Simulation summary

| Crystal | Case | Theory | Remark | Result |
|---|---|---|---|---|
| bare Cu(111) | reaction HfCpCl3 → Hf(C5H5)Cl2* + Cl* (HfCpCl3 = trichloro(cyclopentadienyl)hafnium), 0.88 nm² cell | optB88-vdW//r2SCAN+rVV10 | r2SCAN+rVV10 missed its lab check on barriers | activation barrier (from the adsorbed state) 0.09 eV; transition-state energy (relative to the separated reactants) -0.64 eV |
| Si–N bond-breaking reaction between H$_3$PO$_4$ and SiF$_3$-N(SiH$_3$)$_2$ (silicon nitride in the cluster approximation) under aqueous conditions | 3 further explicit waters, etchant at 1 mol/L, associative path | DLPNO-CCSD(T)/CBS//B3LYP-D4 plus ωB97M-V/SMD solvation | this method missed its lab check; ωB97M-V's Si-N barriers are far below those from measured etch rates | Gibbs energy barrier at 25 °C (largest rise from the reactants or any minimum reached first) 60.4 kJ/mol; log10 of the Eyring rate per bond in s⁻¹ (25 °C, 1 mol/L of etchant) 2.2 |